{"formula": "Na2Al2SSe3", "sg": "P3m1, #156", "xc": "HSE06", "calculated band gap [eV]": 0.70}
{"formula": "SnPbBr4", "sg": "P2/m, #10", "case": "+1.8% shear strain between [010] and [001]", "xc": "HSE06@PBE", "calculated smallest direct gap [eV]": 2.882}
{"formula": "NiCoO2", "sg": "R-3m, #166", "xc": "GGA-PBEsol", "volume [Å³ per atom]": 9.3}
{"formula": "SbVCl4I4", "sg": "Pmmm, #47", "case": "+4.5% shear strain between [100] and [001]", "xc": "LDA", "density of states within about 0.2 eV of the Fermi level [states/eV per atom]": 0.462, "spin polarisation near the Fermi level [%]": 44.74, "largest spin moment on one atom [μB]": 0.823, "energy relative to the unstrained cell [meV/atom]": 3.531, "shear stress [GPa]": 0.888}
{"formula": "potassium tetrachloropalladate(II) (K2PdCl4)", "sg": "P4/mmm, #123", "xc": "GGA-PBEsol", "lowest optical phonon at the zone centre (negative if imaginary) [cm⁻¹]": 77.74, "mean electronic relative permittivity": 2.820, "long-wavelength refractive index (mean over directions)": 1.679, "measured": "refractive index 1.71 (at 589 nm, in the basal plane)"}
{"formula": "HfTi4Nb2N7", "sg": "R3m", "xc": "MACE-MPA-0 (machine-learned potential)", "shear modulus (Hill average) [GPa]": 134.8, "Young's modulus (Hill average) [GPa]": 346.8, "elastic constant C11 [GPa]": 446.4, "elastic constant C12 [GPa]": 160.5, "elastic constant C13 [GPa]": 206.7, "elastic constant C33 [GPa]": 393.8}
{"formula": "gamma-silicon nitride", "sg": "Fd-3m, #227", "xc": "r2SCAN+D3(BJ)", "hole mass (harmonic mean over directions) [m_e]": 0.751}
{"formula": "FeCo3", "sg": "Pmmm, #47", "xc": "GGA-PBEsol", "volume [Å³ per atom]": 10.6}
{"formula": "BaAl2HfO6", "sg": "R32", "xc": "GGA-PBE", "hole mass (harmonic mean over directions) [m_e]": 1.105}
{"formula": "MoWO6", "sg": "P4mm, #99", "case": "+2.4% biaxial strain in the (110) plane", "xc": "CHGNet 0.3.0 (machine-learned potential)", "remark": "doubtful: the cells may differ in a second way, such as a distortion that only some of them made, so their differences needn't come from the stated change", "energy relative to the unstrained cell [meV/atom]": 17.11}
{"formula": "BaSrTiPbO6", "sg": "F-43m, #216", "xc": "GGA-PBEsol", "density [g/cm³]": 7.002, "mean distance to the nearest neighbour [Å]": 2.157, "lattice constant a [Å]": 8.175, "mean distance from the Pb site to its 6 nearest neighbours [Å]": 2.138}
{"formula": "hexagonal barium zirconium selenide", "xc": "GGA-PBEsol", "volume [Å³ per atom]": 27.2}
{"formula": "MgScGaO4", "sg": "R3m", "case": "+1.5% biaxial strain in the (0001) plane", "xc": "r²SCAN", "lattice constant a [Å]": 3.353, "lattice constant c [Å]": 24.70, "density [g/cm³]": 4.205, "mean distance to the nearest neighbour [Å]": 1.977, "shortest distance from Ga to its first shell of neighbours [Å]": 1.911, "longest distance from Ga to its first shell of neighbours [Å]": 1.955}
{"formula": "Ni2InSn", "sg": "Fm-3m, #225", "xc": "PET-OMat-S (machine-learned potential)", "volume [Å³ per atom]": 15.8}
{"formula": "magnesium metagermanate (MgGeO3)", "sg": "Cm, #8", "xc": "r²SCAN", "lattice constant a [Å]": 12.41, "lattice constant b [Å]": 2.970, "lattice constant c [Å]": 6.004, "density [g/cm³]": 4.485, "mean distance to the nearest neighbour [Å]": 1.826, "β of the conventional cell [°]": 104.1, "measured": "MgGeO3 (ilmenite, R-3): density 4.97 g/cm³"}
{"formula": "Co3Cu2", "sg": "P-3m1, #164", "case": "+3.6% uniaxial strain along [0001]", "xc": "GGA-PBEsol", "volume [Å³ per atom]": 11.0}